formula & system & theory & remark & energy of the separated products relative to the separated reactants [eV] \\
\hline
near-interface Ge dangling-bond defect backed by one Ge and two Si at SiO$_2$ on relaxed Si$_{0.5}$Ge$_{0.5}$(001) & 0.5 Å into the Si0.5Ge0.5 from interface 2, total charge 0, reaction: Ge• + H2 → Ge-H + H & DFT (r2SCAN) & one path at one site in one model; the same calculation in HSE06 missed its lab check & 1.48 \\